DFT results

We ran r²SCAN, with a core hole on ZrNiSb (Pnma) and found that its average Ni 2p3/2 binding energy (core-hole method) is 852.56 eV and its site-to-site spread in Ni 2p3/2 binding energy (max − min) is 0.00 eV.